We ran binary-encounter-Bethe (BEB) theory on G0W0 levels//ωB97X-D3(BJ) on gaseous SnH2Et2 (name: diethyldihydridotin) (remark: not checked against measurements) and found that its electron impact energy at maximum σ_ion is 66 eV.

When gaseous InMe2(NC4H8) (name: dimethyl(pyrrolidino)indium) is calculated with binary-encounter-Bethe (BEB) theory on G0W0 levels//ωB97X-D3(BJ) (remark: not checked against measurements), the electron impact energy at maximum σ_ion is 72 eV.

When gaseous PH2I (name: iodophosphine) is calculated with binary-encounter-Bethe (BEB) theory on G0W0 levels//ωB97X-D3(BJ) (remark: not checked against measurements), the electron impact energy at maximum σ_ion is 55 eV.

When gaseous GeEtCl3 (name: trichloro(ethyl)germane) is calculated with binary-encounter-Bethe (BEB) theory on G0W0 levels//ωB97X-D3(BJ) (remark: not checked against measurements), the electron impact energy at maximum σ_ion is 69 eV.

We ran binary-encounter-Bethe (BEB) theory on G0W0 levels//ωB97X-D3(BJ) on gaseous HOCl (name: hypochlorous acid) (remark: not checked against measurements) and found that its electron impact energy at maximum σ_ion is 82 eV.

When gaseous Si(iPr)F2 (name: difluoro(isopropyl)silicon) is calculated with binary-encounter-Bethe (BEB) theory on G0W0 levels//ωB97X-D3(BJ) (remark: not checked against measurements), the electron impact energy at maximum σ_ion is 83 eV.

We ran binary-encounter-Bethe (BEB) theory on G0W0 levels//ωB97X-D3(BJ) on gaseous GeH3(OMe) (name: methoxygermane) (remark: not checked against measurements) and found that its electron impact energy at maximum σ_ion is 72 eV.

We ran binary-encounter-Bethe (BEB) theory on G0W0 levels//ωB97X-D3(BJ) on gaseous PbMe2 (name: dimethyllead) (remark: not checked against measurements; too low, as an outer core shell is left out) and found that its electron impact energy at maximum σ_ion is 60 eV.